Computed values

PBEsol ΔSCF on r2SCAN+rVV10 geometries gives a Si atom (in C2H6ClSi; bonded to 2 C and Cl, and to O of the surface) of reacted SiMe2Cl2 (split into C2H6ClSi (on O) and Cl (on Al)) on bare (0001) surface of α-Al$_{2}$O$_{3}$ (coverage = 0.73/nm2) (remark: not checked against measurements; other products may be lower) a core-level Si 2p3/2 binding-energy shift (relative to Si bonded to 2 C and 2 Cl in gaseous SiMe2Cl2) of -1.21 eV.

PBEsol ΔSCF on r2SCAN+rVV10 geometries predicts that a Si atom (in C3H9Si; bonded to 3 C, and to Si of the surface) of reacted SiMe3Cl (split into C3H9Si (on Si) and Cl (on Si)) on Si(111)-2×2 with adatoms plus rest atoms, clean (coverage = 0.65/nm2) (remark: not checked against measurements; the real surface's full reconstruction is left out; other products may be lower) has a Si 2p3/2 XPS chemical shift vs. Si bonded to 3 C and one Cl in gas-phase TMCS of -2.26 eV.